Calculations on the (110) surface of 3C-SiC [F-43m] (15.5 Å film, hydrogen-capped) with DFT-LDA yield an ionisation energy of 5.2 eV.
With PBE+D3(BJ), we obtain for an ordered CdS$_{0.5}$Se$_{0.5}$(11$\bar{2}$0) slab [No. 156] (6.4 Å thick film) an ionisation energy of 6.0 eV.